PBEsol predicts that the tin impurity atom on the (110) facet of wolfram (W) (space group No. 229) (substitutional Sn on a step-edge W site of unreconstructed vicinal (5 4 -1), 11.6 Å wide terraces, one Sn every 8.2 Å along the [1-11] step direction) has a height above the unrelaxed step edge of 0.27 Å, an offset from the unrelaxed step edge towards the lower terrace of 0.12 Å and a shortest Sn-W distance of 2.78 Å.

PBEsol gives the tin impurity atom on the (111) facet of metallic rhodium (Rh) (space group No. 225) (Sn dopant occupying a surface Rh lattice site at the step foot, one dopant per 8.0 Å step length, non-reconstructed (332) vicinal slab, 12.3 Å terraces, close-packed B-step with a triangular microfacet) a height above the unrelaxed step edge of -1.95 Å, an offset from the unrelaxed step edge towards the lower terrace of 0.90 Å and a shortest Sn-Rh distance of 2.64 Å.